First-principles data

Formula; Symmetry; Case; Method; Remark; Result
alpha-quartz SiO2; P3221; Cr on Si's site, charge -1, spin 3/2, about C2 symmetry, nucleus: O with 1 Si at 1.57 Å and 1 Cr at 1.85 Å, 1.85 Å from the atom with the most spin, mean of 2 alike; r2SCAN on HSE06 geometries; -; "quadrupole coupling eQVzz/h of ¹⁷O -2.70 MHz; net spin on the atom (in its Voronoi cell) 0.064 electrons"
monoclinic hafnium oxide; P21/c, monoclinic; point defect Fe_i, charge +3, spin 3/2, about Ci symmetry, nucleus: O with 3 Hf at 2.07 to 2.08 Å, 3.63 Å from the atom with the most spin, mean of 2 alike; DD-PBE0 on HSE06 geometries; the sign means little, as η is near 1; quadrupole coupling eQVzz/h of ¹⁷O 0.82 MHz